Calculated properties

1. bare W(110), Si atom (in SiH2; bonded to 2 H, and to 3 W of the surface) of the adsorbed product of the step SiH4 → SiH3* + H*, coverage 0.88 per nm²: r2SCAN on r2SCAN+rVV10 geometries (remark: the product may have lower forms) Bader charge of Si (ground state) 1.21 e, Bader charge of Si (with the core hole, counting its charge) 0.19 e, adsorbate's gain of Bader electrons with the core hole (which overstates the charge transfer) 1.40
2. α-quartz SiO<sub>2</sub>, complex formed by a substitutional carbon impurity at the silicon site and a native oxygen interstitial, charge 0, atom: Si with 4 O at 1.61 to 1.66 Å, 2.7 Å from the defect: r²SCAN Bader charge of Si (ground state) 3.23 e, change in the Bader charge of Si (from the perfect crystal) 0.00 e
3. bare β-Si3N4(0001), Si atom (in C4H11NSi; bonded to 2 C and N, and to N of the surface) of reacted SiMe3(NMe2) (split into C4H11NSi (on N and Si), H (on N) and CH3 (on Si)), coverage 0.67 per nm²: r2SCAN on r2SCAN+rVV10 geometries (remark: the surface is metastable, as it has a lower form; other products may be lower) Bader charge of Si (ground state) 2.81 e, Bader charge of Si (with the core hole, counting its charge) 2.00 e, adsorbate's gain of Bader electrons with the core hole (which overstates the charge transfer) 0.48
4. 4H-SiC in P63mc, interstitial C, 4H polytype, charge -2, on the C site with 4 Si at 1.89 Å, atom: Si with 5 C at 1.84 to 1.97 Å, 2.0 Å from the defect: r²SCAN Bader charge of Si (ground state) 2.79 e, change in the Bader charge of Si (from the perfect crystal) 0.06 e